Ga<sub>3</sub>Sc<sub>5</sub>N<sub>8</sub> [R-3m]
functional: r2SCAN meta-GGA
effective mass of electrons: 0.47 m_0

In3GaTe10 [Cm]
functional: DFT-LDA
effective mass of electrons: 0.21 m_0

Ge9Si5 [R3m]
functional: r2SCAN meta-GGA
effective mass of electrons: 0.26 m_0

LiZrNO [P-6m2]
functional: DFT-LDA
effective mass of electrons: 0.51 m_0

Zn2SiO4 [Cmmm]
functional: mTASK
effective mass of electrons: 0.30 m_0

Zn<sub>7</sub>CdS<sub>5</sub>Se<sub>3</sub> [P3m1]
functional: AM05
effective mass of electrons: 0.14 m_0

AuLaBa<sub>2</sub>O<sub>6</sub> [Fm-3m]
functional: HLE16
remark: doubtful
effective mass of electrons: 0.60 m_0

BeBaAsH [P3m1]
functional: HSE06 hybrid DFT
effective mass of electrons: 0.76 m_0